Simulation summary

HSE06 predicts that ScAlGe (Cmcm) (r2SCAN structure, axes a < c < b) has a ballistic conductance per area (across the (111) plane) of 0.422 ×10¹⁵ S/m².
RPBE//r2SCAN+rVV10 predicts that gaseous AlCl3 (remark: only r2SCAN+rVV10 has a lab check's verdict) has a dimerisation energy (per dimer, negative if bound) of -0.91 eV.
RPBE//r2SCAN+rVV10 gives the etch step (*O)2Si(OH)2 + H2O(g) → (*O)Si(OH)3 + *OH (H2O breaking the Si-O back bond, with a neighbouring group of the surface as the proton's relay; once the site has reacted with 1 H2O) on amorphous SiO2 with a surface OH density of 4.1 nm⁻² (at the Si that starts bonded to O at 1.61, O at 1.63, O at 1.63 and O at 1.63 Å, whose 1.63 Å bond breaks, 1.45 nm² cell) (remark: r2SCAN+rVV10 missed its lab check on barriers; one patch of a glass that a learned potential made; one site of one small amorphous model; the surface is metastable, as it has a lower form) an activation barrier (from the adsorbed state) of 1.99 eV, a transition-state energy (relative to the separated reactants) of 1.70 eV and a reverse barrier of 1.76 eV.
ωB97M-V//ωB97X-D3(BJ) predicts that the dissociation of PH(NH2)⁻ into P(NH2)⁻ and H in the gas phase (remark: not checked against measurements) has a dissociation energy at 0 K of 3.23 eV.
CCSD(T)//ωB97X-D3(BJ) predicts that the gas-phase electron-impact dissociative ionization e + W(CO)2(N2) → W(CO)2⁺ + N2 + 2e (remark: not checked against measurements; some of this molecule's thresholds have a large triples correction; a ground state's spin is unsure) has a thermochemical threshold energy at 0 K of 8.67 eV.
harmonic transition-state theory on rev-vdW-DF2 predicts that the reaction RhO(CH2CHCHCH2)* → Rh(CH2CHCHCH2)* + O* on Rh(111) (remark: this method missed its lab check on barriers; the saddle has no imaginary mode on a rigid slab; DFT didn't follow the whole path) has a log10 of the forward rate constant in s⁻¹ (200 °C) of 12.4, a log10 of the forward rate constant in s⁻¹ (300 °C) of 12.4, a log10 of the forward rate constant in s⁻¹ (400 °C) of 12.5 and a log10 of the backward rate constant in s⁻¹ (300 °C, per site at unit coverages) of 11.0.
r2SCAN gives an O atom (bonded to 3 Ga; 2.96 Å from the defect) at an O vacancy holding two H (charge +2; as one H on metal and a hydroxyl; the missing O was bonded to 3 Ga; nearest metals Ga at 1.8 Å, Ga at 1.9 Å, Ga at 2.2 Å, Ga at 3.4 Å and Ga at 3.7 Å) in amorphous Ga-Zn oxide (Ga:Zn = 5:1) (remark: such values missed their lab check; a learned potential made the glass) a quadrupole coupling C_Q of ¹⁷O of 4.12 MHz and a field-gradient asymmetry η of 0.24.
HSE06 (partly with r2SCAN force constants) + T-matrix and Boltzmann transport gives a Bi atom occupying an Al lattice site in AlN (charge +2, no free-carrier scattering, 1e20 defects/cm³) (remark: the same calculation in r2SCAN missed its lab check on dopants that give free carriers; the defect's scattering is probably a little low; from a small supercell, whose images affect the defect strongly) a mean phonon-defect scattering rate (2 THz) of 16 ns⁻¹, a mean phonon-defect scattering rate (3 THz) of 650 ns⁻¹, a mean phonon-defect scattering rate (4 THz) of 230 ns⁻¹, a mean phonon-defect scattering rate (6 THz) of 72 ns⁻¹, a mean phonon-defect scattering rate (8 THz) of 110 ns⁻¹ and a mean phonon-defect scattering rate (12 THz) of 110 ns⁻¹.
harmonic transition-state theory on r2SCAN+rVV10//rev-vdW-DF2 gives the dissociation of adsorbed CH3C(C)CH into adsorbed CH3CC and CH on the Si-terminated Mo5Si3(110) surface (remark: the same calculation in rev-vdW-DF2 missed its lab check on barriers) a log10 of the forward rate constant in s⁻¹ (200 °C) of 4.8, a log10 of the forward rate constant in s⁻¹ (300 °C) of 6.2, a log10 of the forward rate constant in s⁻¹ (400 °C) of 7.2 and a log10 of the backward rate constant in s⁻¹ (300 °C, per site at unit coverages) of 4.5.
HSE06 gives a pair made of a B atom occupying a Si lattice site and the H interstitial in sinoite (Si2N2O) (charge +1, spin 1/2, about C1 symmetry, nucleus: N with 1 B at 1.52 Å and 2 Si at 1.73 to 1.74 Å, 2.57 Å from the atom with the most spin) a net p spin on the atom (in its PAW sphere) of 0.055 electrons.
r2SCAN predicts that amorphous TaN (remark: not checked against measurements; a learned potential made the glass) has a density of 13.41 g/cm³ and a rough bulk modulus of 250 GPa.
ωB97M-V//ωB97X-D3(BJ) predicts that the gas-phase dissociative ionization e⁻ + GeCl3(dmp) → GeCl2(dmp) + Cl⁺ + 2 e⁻ (dmp: 3-dimethylaminopropyl) (remark: not checked against measurements) has a thermochemical threshold energy at 0 K of 16.76 eV.
r2SCAN-D4//ωB97X-D3(BJ) predicts that the gas-phase dissociative ionization e⁻ + CHFI2 → CHFI + I⁺ + 2 e⁻ has a thermochemical threshold energy at 0 K of 12.33 eV.
r2SCAN-D4//ωB97X-D3(BJ) gives the gas-phase dissociative electron attachment e⁻ + InHMe → InMe + H⁻ (remark: not checked against measurements) a thermochemical threshold energy at 0 K of 0.83 eV.
r2SCAN+rVV10 predicts that N2 adsorbed on bare monoclinic ZrO2(-111) (coverage 0.75 per nm², intact) has a deformation energy of the surface of 0.02 eV, a deformation energy of the adsorbate of 0.00 eV, an interaction energy of the deformed adsorbate and surface of -0.39 eV, a nonlocal dispersion term of the adsorption energy of -0.12 eV, a zero-point energy change on adsorption of 0.04 eV and a highest harmonic wavenumber of the adsorbate of 2434 cm-1.
PW6B95-D3(BJ)//ωB97X-D3(BJ) gives the gas-phase protolysis Co(CH2CHCH2)(CO)3 + CH3OH → Co(CH3O)(CO)3 + CH3CHCH2 (remark: the same calculation in ωB97M-V missed its lab check on activation energies) an activation enthalpy at 298 K (from separated reactants, triplet path) of 100.0 kJ/mol.